The neutral phosphorus vacancy (site 3 of 6) in In5AlP6 (P3m1, trigonal) (36-atom cell, from the pure elements) was studied in DFT-PBE (remark: doubtful), where its formation energy equals 3.4 eV.
The neutral phosphorus vacancy in Cs4PBr (R-3m, rhombohedral) (24-atom cell, from the pure elements) was studied in DFT-PBE, where its formation energy equals 1.4 eV.
Within SevenNet-l3i5 (machine-learned potential), neutral phosphorus on the gallium site (next to 4 P) in ordered GaP0.5As0.5 (F-43m, cubic) (32-atom cell, from the pure elements) is found to have a formation energy of 2.2 eV.
The neutral silicon vacancy in beta-silicon nitride (28-atom cell, Si-rich) was studied in MACE-MPA-0 (machine-learned potential), where its formation energy equals 11.6 eV.
Neutral arsenic on the aluminum site (next to 3 As and 1 P) in InAl2P2As (P3m1, trigonal) (54-atom cell, from the pure elements) was studied in PET-OMat-S+D3(BJ) (machine-learned potential), where its formation energy equals 2.2 eV.
Within DFT-r2SCAN, a neutral Ti vacancy in HfTiSi2 (P21/m) (32-atom cell, from the pure elements) (remark: doubtful: it includes the strain energy of another functional's geometry) is found to have a formation energy of 3.4 eV.
A neutral Pd vacancy in B2 MnPd (Pm-3m) (32-atom cell, Mn-rich) was studied in PET-OMat-S (machine-learned potential), where its formation energy equals 1.3 eV.
The neutral bismuth vacancy (site 2 of 2) in Bi2Sb4Te9 (P1, triclinic) (30-atom cell, from the pure elements) was studied in PET-MAD-S 1.6+D3(BJ) (machine-learned potential), where its formation energy equals 1.9 eV.
Within PBE+D3(BJ), the neutral sulfur vacancy in CdZnSSe (P3m1, trigonal) (36-atom cell, from the pure elements) (remark: doubtful: it includes the strain energy of another functional's geometry) is found to have a formation energy of 3.2 eV.
Within vdW-DF-cx, the neutral tellurium vacancy (next to 4 Bi and 2 Sb) in a sheet of BiSbSe2Te (20-atom cell, from the pure elements) (remark: doubtful: it includes the strain energy of another functional's geometry) is found to have a formation energy of 1.8 eV.
Within optB86b-vdW, neutral antimony on the tellurium site (next to 2 Bi and 1 Sb) in a sheet of BiSbSTe2 (20-atom cell, from the pure elements) (remark: doubtful: it includes the strain energy of another functional's geometry) is found to have a formation energy of 1.3 eV.
The neutral antimony vacancy (next to 3 Se and 3 Te) in Bi2Sb2SeTe5 (Cm, monoclinic) (30-atom cell, from the pure elements) was studied in PET-OMat-S+D3(BJ) (machine-learned potential), where its formation energy equals 1.5 eV.
Within DFT-r2SCAN, neutral indium on the arsenic site (site 2 of 3) in InAlPAs (Pm, monoclinic) (24-atom cell, from the pure elements) (remark: doubtful: it includes the strain energy of another functional's geometry) is found to have a formation energy of 2.9 eV.
Within DFT-PBEsol, a neutral Si interstitial in GeSi3 (Pmn21) (under +1.5% of biaxial strain in the (001) plane, 32-atom cell, Si-rich) is found to have a formation energy of 3.2 eV.
Within PET-OMAD-S (machine-learned potential), neutral molybdenum on the germanium site in MoGeSi (I4mm, tetragonal) (27-atom cell, from the pure elements) is found to have a formation energy of 2.0 eV.
The neutral germanium vacancy (site 2 of 4) in ordered Ge0.8Si0.2 (C2/m, monoclinic) (30-atom cell, Ge-rich) was studied in DFT (LDA) (remark: doubtful: it includes the strain energy of another functional's geometry), where its formation energy equals 2.7 eV.
Within DFT-r2SCAN, neutral gallium on the phosphorus site in Ga2Al2N2AsP (P2, monoclinic) (32-atom cell, from the pure elements) is found to have a formation energy of 2.2 eV.
Within DFT-r2SCAN, a neutral Rh-on-B antisite in LaRh3B2 (P6/mmm) (36-atom cell, from the pure elements) is found to have a formation energy of 1.8 eV.
Within DFT-PBE, a neutral native arsenic interstitial in In2GaAs3 (I-4m2, tetragonal) (30-atom cell, from the pure elements) (remark: doubtful: it includes the strain energy of another functional's geometry) is found to have a formation energy of 2.9 eV.
The neutral sodium vacancy in thenardite (sodium sulphate) (Fddd, orthorhombic) (42-atom cell, from the pure elements) was studied in PET-OMat-S (machine-learned potential), where its formation energy equals 3.9 eV.
Within DFT-r2SCAN, neutral oxygen in an interstitial position in osbornite (titanium nitride) (32-atom cell, Ti-rich) (remark: doubtful: it includes the strain energy of another functional's geometry) is found to have a formation energy of 2.8 eV.
Within rev-vdW-DF2, neutral oxygen in an interstitial position in NbW2ReS8 (Pmm2, orthorhombic) (24-atom cell, from the pure elements) is found to have a formation energy of 0.8 eV.
Within DFT-PBEsol, neutral nitrogen on the carbon site in TiW2CN2 (P-6m2, hexagonal) (24-atom cell, from the pure elements) is found to have a formation energy of -0.4 eV.
A neutral native tantalum interstitial in lithium orthotantalate (Li3TaO4) (Pmn21, orthorhombic) (32-atom cell, from the pure elements) was studied in DFT-PBE (remark: doubtful: it includes the strain energy of another functional's geometry), where its formation energy equals 6.4 eV.